Ru(0001) with one hcp-bound O atom per four top-layer Ru atoms (2×2 periodicity), surface Ru atom (bonded to H and 9 Ru, and to 2 B of the adsorbate; 1.1 Å below the adsorbate-free surface's top heavy atom) beside reacted B2H6 (split into B2H5 (on Ru) and H (on Ru)), adsorbed at an areal density of 0.99/nm²
functional: r2SCAN+rVV10
remark: other products may be lower
d_Ru-H: 1.78 Å
shortest Ru–Ru bond length: 2.65 Å
maximum Ru–Ru bond length: 2.75 Å
Ru–B bond length to the adsorbate: 2.18 Å

clean RuAl(110) surface, surface Ru atom (bonded to H, 6 Al and 4 Ru; level with the adsorbate-free surface's top heavy atom) beside reacted Si(OEt)4 (split into C6H15O3Si (on Al and Ru) and C2H5O (on Al and Ru)), adsorbed at an areal density of 1.00/nm²
functional: r2SCAN+rVV10
remark: other products may be lower
d_Ru-H: 2.03 Å
smallest bond length d(Ru–Al): 2.49 Å
largest bond length d(Ru–Al): 2.73 Å
shortest Ru–Ru bond length: 2.88 Å
maximum Ru–Ru bond length: 3.06 Å